DFT results

Al6PAs4Sb in Pm, Ge substituting for Sb, 1 in 4 | r²SCAN | length of lattice vector a 7.039 angstrom | length of lattice vector b 3.988 angstrom | c 9.935 angstrom | average distance from the dopant site to its 4 nearest neighbors 2.449 angstrom | relative change in volume per atom -0.991 %
YB6 in Pm-3m, In_Y defect, substitution level 1/8 | PBEsol | density of states within about 0.4 eV of the Fermi energy 0.109 states/eV per atom
LaAg8Te6 in R-3, (10-11) surface, 12.6 Å film | PBEsol | mean nearest-neighbour distance 2.764 angstrom | height difference between the highest and lowest nuclei in the film 12.32 angstrom | shortest interatomic distance 2.658 angstrom
ordered Cd0.75Hg0.25S in Pmn21 | r²SCAN | enthalpy of formation -0.6 eV atom⁻¹